First-principles data

gaseous Cu(hfac)2(NH3), hfac: hexafluoroacetylacetonato | PBE0-D3(BJ) | shortest center-to-ligand Cu-O distance 1.935 Å | r_max(Cu–O), central atom to ligand 2.195 Å | R(Cu-N), central atom-ligand 2.015 Å | partial charge on the central Cu from IAO population analysis 1.31 e | q(Cu) of the central atom from Bader analysis 1.28 e